DFT results

r²SCAN gives NiRuSn4 (space group I4/mcm) an interband ε_2 at 3 eV of 17 and an interband ε_2 at 5 eV of 13.
r2SCAN+rVV10 predicts that CsZnSbSe3 (space group P21/m) has a magnitude of the Zn quadrupole coupling constant of 3.39 MHz, a highest Zn NQR frequency of 0.907 MHz, an antimony electric field gradient (V_zz) of -10.5 ×10²¹ V/m², a Sb-site field-gradient asymmetry parameter of 0.09, a magnitude of the Sb quadrupole coupling constant of 138 MHz and a highest Sb NQR frequency of 41.3 MHz.
r²SCAN gives Ca2Co2RhIr2B4 (space group Fmmm, #69) a real part of the dielectric function at 633 nm of 1.1 and an imaginary part of the relative permittivity at 633 nm of 17.
r²SCAN gives BaInSn (space group P3m1, #156) a ρλ product along the least favorable axis of 29.2 ×10⁻¹⁶ Ω m².
r²SCAN predicts that Sc2(TeO3)3 (space group P6_3/m, #176) has a 3d orbital population per Sc atom (occupied states) of 1.2, an occupied Sc 3d band center relative to the valence band maximum of -2.49 eV, a 5s orbital population per Te atom (occupied states) of 1.3, an occupied Te 5s band center relative to the valence band maximum of -7.50 eV, a 5p orbital population per Te atom (occupied states) of 1.9 and an occupied Te 5p band center relative to the valence band maximum of -3.58 eV.
r²SCAN predicts that NaCrVSe4 (space group Pm) has a site-projected magnetic moment of Cr of 2.82 μB and a site-projected magnetic moment of V of 1.44 μB.
r²SCAN predicts that Np2PON (space group P3m1, #156) has a site-projected magnetic moment of P of -0.18 μB, a site-projected magnetic moment of O of -0.05 μB and a site-projected magnetic moment of N of -0.20 μB.
r²SCAN predicts that TaNb4Au (space group P2/m, #10) has a reflectance at 450 nm of 56 %, a reflectance at 550 nm of 62 %, a reflectance at 633 nm of 65 % and a reflectance at 650 nm of 65 %.
r²SCAN predicts that Ca5Ag2Al (space group I4/mcm) has an average QTAIM charge of Ca of 1.27 e, an average QTAIM charge of Ag of -1.73 e and an average QTAIM charge of Al of -2.89 e.
r2SCAN+U predicts that K2Co(SO4)2·6H2O (space group P21/c) has an absolute difference between majority- and minority-spin VBM energies of 0.30 eV and a fully spin-polarised energy range at the bottom of the conduction band of 0.96 eV.
HSE06 predicts that C7H8ClNO2 (space group P2_1/c, #14) has a calculated smallest valence-to-conduction band separation at the same k-point of 4.54 eV and a calculated electronic band gap E_g with SOC included of 4.47 eV.
r²SCAN gives Sc2MnNiGa4 (space group Amm2, #38) a ρλ product along the least favorable axis of 65.8 ×10⁻¹⁶ Ω m².